rhombohedral MgHgTe2 (#160) by r2SCAN => enthalpy of formation -0.62 eV/atom
monoclinic Hf4Fe2In5 (#10) by r2SCAN => net magnetization 0.16 μ_B/atom
cubic SrCu3Mn4O12 (#204), temperature: 300 by Boltzmann equation in the hybrid HSE06 => average phonon broadening relative to mode frequency at 300 K from the BTE with the HSE06 hybrid functional 0.93 %
orthorhombic Sr2CuSi3 (#69), species: O2 by r2SCAN => energy release (−ΔE) on reactive uptake of O2 9.99 eV per molecule, first-step O2 uptake by mass 18.7 %
trigonal K3SmSb2O6 (#164) by r2SCANh => high-frequency dielectric constant 3.31, min. optical phonon freq. (Γ point) -32 cm⁻¹, highest optical phonon frequency for q → 0 including the nonanalytic term 809 cm⁻¹
Ag2SiP2 (I-42d) by HSE06 => enthalpy of formation -0.14 eV/atom
AgCdGaTe3 (Cc), temperature: 600, bands: hse06, carriers: electrons, doping: 19 by strained cells' levels (r2SCAN, without spin-orbit coupling) => conduction-band deformation potential 5.9 eV
orthorhombic Mg6Rh5Cu (#71) by r2SCAN => theoretical VBM–CBM gap 0.00 eV
tetragonal BeZnSn2As4 (#82) by r2SCAN => volume 23.7 A^3/atom
monoclinic V2WO8 (#8) by HSE06 => theoretical smallest valence-to-conduction band separation at the same k-point 3.01 eV
orthorhombic Ca3In2O6 (#26) by r2SCAN => theoretical Kane energy at the minimum direct band gap 0.27 eV
monoclinic Ca2Ge3O8 (#12) by r2SCANh => net magnetization 0.00 μ_B/atom